Compound & Space group & Theory & Remark & Formation energy referenced to the Pnnm phases of NaHF2 and NaHCl2 [meV per atom] \\
\hline
Na4H4ClF7 & #8 & LDA & doubtful: it includes the strain energy of another functional's geometry & 23.44 \\